Calculated properties

- CoNiCuAl3 (Amm2), +1.5% shear strain between [100] and [001]: r²SCAN density of states within about 0.2 eV of the Fermi level 0.404 states/eV per atom, energy relative to the unstrained cell 1.086 meV/atom, shear stress 1.959 GPa